Simulation summary

InAlNSb (P3m1) | PET-OMAD-S (machine-learned potential) (remark: without LO-TO splitting) | highest Γ-point phonon frequency: 656 1/cm
TiTaMo2Si8 (C222), neutral Mo vacancy, 24-atom cell, from the pure elements | AM05 (remark: doubtful: it includes the strain energy of another functional's geometry) | defect formation enthalpy ΔHf: 3.19 eV
ordered Sc0.5In0.5N (Pmn21), C_N (next to 1 In and 3 Sc), 1 in every 16 substituted | GGA-PBEsol | net magnetic moment of the simulation cell (spin only): 1 Bohr magnetons | maximum local spin moment: 0.465 Bohr magnetons
ReWS2Se2 (Pm) | PBE+D3(BJ) | DOS within ~0.4 eV of EF: 0.383 states/eV per atom | enthalpy of mixing ΔH_mix from the R3m end members WSSe and ReSSe: -1.486 meV/atom
RuIr3O8 (Cmmm), Bi substituting for Ir (site 2 of 2), 1 in 6 | GGA-PBE | unit-cell parameter a: 6.554 Å | lattice constant b: 6.491 Å | c: 6.446 Å | avg. dopant–NN distance (6 neighbors): 2.193 Å | volume change per atom: 5.022 %
LuY2Ni3Sb3 (P3m1), (11-20) surface, 6.7 Å film | GGA-PBE | work function: 3.77 eV
IrCoGeSi (P21), neutral Ir-on-Co antisite, 32-atom cell | GGA-PBEsol | DOS within ~0.4 eV of EF: 0.401 states/eV per atom
VFeBi (F-43m), W_V, 1 in every 8 substituted | GGA-PBEsol (remark: doubtful: the moment doesn't fit the electron count, so bands are partly filled on this k-mesh) | net magnetic moment of the simulation cell (spin only): 0.778 Bohr magnetons | maximum local spin moment: 0.233 Bohr magnetons